First-principles data

Compound & Case & Functional & Mean bond length of Hf (inside a domain) [Å] & Mean bond length of Ti (inside a domain) [Å] & Mean bond length of Hf (at the wall) [Å] & Mean bond length of Ti (at the wall) [Å] \\
\hline
180° wall with an (010) wall plane in the polar o-phase (Pca2_1) of Hf$_{0.806}$Ti$_{0.194}$O$_{2}$ & wall without reversal of the tetragonal pattern, polar layer facing polar layer, one random supercell of 216 sites & r²SCAN+rVV10 & 2.140 & 2.057 & 2.155 & 1.998 \\